formula & method & remark & harmonic free energy of adsorption at 10 Pa (200 °C) [eV] & harmonic free energy of adsorption at 10 Pa (300 °C) [eV] & harmonic free energy of adsorption at 10 Pa (400 °C) [eV] \\
\hline
HI/CoSi2(111) (Si-terminated) & optB88-vdW//rev-vdW-DF2 & the same calculation in rev-vdW-DF2 missed its lab check on binding energies; some starts fell apart, so it may be short-lived & 0.71 & 0.92 & 1.12 \\